When the reaction O-H* + Mo(cht)(CO)3 → O-Mo(CO)3(cht·H)* (Mo(cht)(CO)3 = tricarbonyl(cycloheptatriene)molybdenum) on methylated amorphous SiO2 (a model of SiOCH), with 2.8 Si-CH3 and 1.4 OH per nm² (1.45 nm² cell, gas at 10 Pa) is calculated with transition-state theory on r²SCAN+rVV10 (remark: this method missed its lab check on sticking probabilities; a lower path may exist; a structure isn't fully relaxed; one patch of a glass that a learned potential made; the product can fall back, so it assumes a further step that takes 1 s; the slab may have a lower form), the base-10 logarithm of the per-site net rate in s⁻¹ at 150 °C, assuming no competing reactions is -8.5, the base-10 logarithm of the per-site net rate in s⁻¹ at 250 °C, assuming no competing reactions is -9.8, the base-10 logarithm of the per-site net rate in s⁻¹ at 350 °C, assuming no competing reactions is -10.6 and the base-10 logarithm of the per-site net rate in s⁻¹ at 450 °C, assuming no competing reactions is -11.2.